Simulation summary

RbYbCl3 (P63/mmc) was studied in r²SCAN+rVV10, where its hole mass (along c) equals 16 m_e.
NaYCr2O8 (I-4m2) was studied in DFT-r2SCAN, where its hole mass (in the ab plane) equals 4.0 m_e and its hole mass (along c) equals 9.9 m_e.
CsDyCdSe3 (Cmcm) was studied in r²SCAN+rVV10, where its hole mass (along a) equals 0.34 m_e, its hole mass (along c) equals 1.6 m_e and its hole mass (along b) equals 3.6 m_e.
Ca3Al2Sb4 (Pnnm) was studied in r²SCAN+rVV10, where its hole mass (along a) equals 0.11 m_e, its hole mass (along b) equals 0.44 m_e and its hole mass (along c) equals 0.52 m_e.
Sr2AgSbO6 (P21/c) was studied in DFT-r2SCAN, where its hole mass (along b) equals 1.9 m_e, its hole mass (at 2° from the normal to the bc plane) equals 2.9 m_e and its hole mass (at 2° from c) equals 6.5 m_e.
K2TeO3 (P-3) was studied in DFT-r2SCAN, where its hole mass (in the ab plane) equals 5.6 m_e and its hole mass (along c) equals 1.8 m_e.
CuCoV4O12 (P1) was studied in r²SCAN+U, where its hole mass (at 19° from [1−10]) equals 9.8 m_e and its hole mass (at 13° from [110]) equals 24 m_e.
Within r²SCAN+rVV10, YInSeS (P-6m2) is found to have a hole mass (in the ab plane) of 0.48 m_e and a hole mass (along c) of 0.17 m_e.
K3IrCl6 (P2_1/c) was studied in r²SCAN+rVV10, where its hole mass (at 5° from c) equals 13 m_e, its hole mass (along b) equals 17 m_e and its hole mass (at 5° from the normal to the bc plane) equals 31 m_e.
Li2NiSnO4 (I-4m2) was studied in r²SCAN+U, where its hole mass (in the ab plane) equals 1.0 m_e and its hole mass (along c) equals 13 m_e.
CaAlF5 (P2_12_12_1) was studied in DFT-r2SCAN, where its hole mass (along a) equals 3.8 m_e.
Within r²SCAN+rVV10, BaSr2MgBr8 (P2/m) is found to have a hole mass (at 21° from [101]) of 3.0 m_e, a hole mass (at 23° from [10−1]) of 13 m_e and a hole mass (along b) of 18 m_e.
SrAg2SiSe3S (P1) was studied in r²SCAN+rVV10, where its hole mass (at 8° from [110]) equals 0.27 m_e, its hole mass (at 11° from [101]) equals 0.35 m_e and its hole mass (at 8° from [011]) equals 0.70 m_e.
Sn2Se3 (Pnma) was studied in r²SCAN+rVV10, where its hole mass (along a) equals 0.43 m_e, its hole mass (along b) equals 0.83 m_e and its hole mass (along c) equals 1.3 m_e.
C10H6Br2Cl2CuF2N2 (P2_1/c) was studied in r²SCAN+rVV10, where its hole mass (at 9° from [101]) equals 30 m_e.
Within DFT-r2SCAN, Y3O3S (R-3) is found to have a hole mass (in the ab plane) of 3.0 m_e and a hole mass (along c) of 6.9 m_e.
CaTeO4 (P2_1/c) was studied in DFT-r2SCAN, where its hole mass (along c) equals 1.1 m_e, its hole mass (along b) equals 1.6 m_e and its hole mass (normal to the bc plane) equals 7.1 m_e.
KTiPSe5 (C2/m) was studied in r²SCAN+rVV10, where its hole mass (along c) equals 0.93 m_e, its hole mass (along b) equals 1.9 m_e and its hole mass (normal to the bc plane) equals 12 m_e.
Within r²SCAN+rVV10, CaIn2Se4 (I422) is found to have a hole mass (in the ab plane) of 0.57 m_e and a hole mass (along c) of 2.0 m_e.
Zn2Mn3O8 (C2/m) was studied in r²SCAN+U, where its hole mass (along b) equals 1.5 m_e, its hole mass (at 8° from the normal to the bc plane) equals 2.9 m_e and its hole mass (at 8° from c) equals 15 m_e.
RbLi2BiCl6 (R-3) was studied in r²SCAN+rVV10, where its hole mass (in the ab plane) equals 2.9 m_e and its hole mass (along c) equals 30 m_e.
Ca4TeSe3 (P2/c) was studied in r²SCAN+rVV10, where its hole mass (at 8° from the normal to the ab plane) equals 0.46 m_e, its hole mass (at 8° from a) equals 0.86 m_e and its hole mass (along b) equals 0.89 m_e.
C4H8CuN4O8 (C2/c) was studied in r²SCAN+rVV10, where its hole mass (along c) equals 4.0 m_e.
Within DFT-r2SCAN, BaH2SiP4O14 (P-1) is found to have a hole mass (at 16° from [111]) of 4.5 m_e, a hole mass (at 13° from [11−1]) of 7.7 m_e and a hole mass (at 15° from [1−10]) of 33 m_e.